With r2SCAN+rVV10, we obtain for the corundum-type Al2O3(11−20)/Cu(111) interface a spacing of 1.79 Å.

Calculations on the zinc blende-type SiC(110)/Ga(010) interface with r2SCAN+rVV10 yield a spacing of 1.80 Å.

With r2SCAN+rVV10, we obtain for the rock salt-type TaN(001)/Sc(0001) interface a spacing of 1.81 Å.

Calculations on the Li2O(111)/Sr(001) interface with r2SCAN+rVV10 yield a spacing of 2.77 Å.